{"formula": "PbSi2C3", "sg": "P3m1", "case": "at 6 GPa", "xc": "LAK", "calculated E_g^dir [eV]": 1.372}
{"formula": "PbSrHf₂O₆", "sg": "P4mm, tetragonal", "xc": "DFT (PBE)", "min. optical phonon freq. at Γ (imag. as negative) [cm-1]": -66.08, "relative permittivity ε_r (electronic contribution, averaged over directions)": 5.182, "direction-averaged n(0)": 2.276, "birefringence (n_e − n_o)": -0.066}
{"formula": "NbVN₂", "sg": "P-6, hexagonal", "case": "-1.5% equibiaxial strain in (0001)", "xc": "DFT (PBEsol)", "density of states N(E) averaged over approximately E_F ± 0.4 eV [states/eV per atom]": 0.159, "energy relative to the unstrained structure [meV/atom]": 10.76, "average in-plane stress (σ_xx + σ_yy)/2 (tensile > 0) [GPa]": -12.39}
{"formula": "yttrium(III) chloride", "sg": "P6₃/m, hexagonal", "case": "[0001] axis strained uniaxially by -1.6%", "xc": "DFT (PBEsol)", "m_e* [m0]": 1.20}